Simulation summary

Compound & Symmetry & Theory & CIELAB lightness & a* coordinate in CIELAB color space & Color parameter b* & CIE 1976 a,b chroma \\
\hline
lanthanum ruthenium germanide (LaRuGe) & I4/mmm & r2SCAN & 77 & 0.00 & -2 & 2 \\
TiCo₄Ga₃ intermetallic & I4/mmm & r2SCAN & 76 & 0.00 & -2 & 2 \\
ScTeS & Cmcm & r2SCAN+rVV10 & 65 & -5 & 5 & 7 \\
cubic Laves phase ZrNi₂ & - & r2SCAN & 83 & 2 & 9 & 9 \\
ScMg₂HfPd₄ intermetallic & R3̄m & r2SCAN & 69 & 6 & 4 & 7 \\
Gd₂ThMg intermetallic & P4/mmm & r2SCAN & 83 & 0.00 & 0.00 & 1 \\
Y₃Pd₃In₂Sn intermetallic & Amm2 & r2SCAN & 75 & 2 & 0.00 & 2 \\
LaMgGe2 & I41/amd & r2SCAN & 77 & -1 & 2 & 2 \\
Sr₃TlBi₂ intermetallic & Immm & r2SCAN+rVV10 & 75 & 2 & -1 & 2 \\
calcium thallium lead nitride (Ca₄TlPbN₂) & Amm2 & r2SCAN & 74 & 4 & 10 & 11 \\
IrPdZnGa intermetallic & F4̄3m & r2SCAN & 77 & -4 & 5 & 7 \\
Ca₃LaPt₈ intermetallic & R3m & r2SCAN & 80 & 0.00 & 6 & 6 \\
magnesium palladium gold telluride (Mg₂Pd₄AuTe) & R3̄m & r2SCAN & 73 & 2 & -2 & 3 \\
sodium vanadium bromide (NaV₂Br₆) & C2/m & r2SCAN+U+rVV10 & 41 & -1 & -2 & 2 \\
TaTeSe & P2₁/m & r2SCAN+rVV10 & 63 & 3 & 7 & 8 \\
hafnium zirconium gallium antimonide (Hf₃Zr₇Ga₃Sb₃) & P6̄2m & r2SCAN & 77 & -1 & 1 & 2 \\